* Ba3ScU2O9 (Cm): r2SCAN+U width of the fully spin-polarized energy window below the VBM 2.68 eV, energy of the other spin channel's band edge above the conduction band minimum 0.21 eV
* NiSn(BO3)2 (R-3): r2SCAN+U width of the fully spin-polarized energy window below the VBM 0.33 eV, energy of the other spin channel's band edge above the conduction band minimum 0.08 eV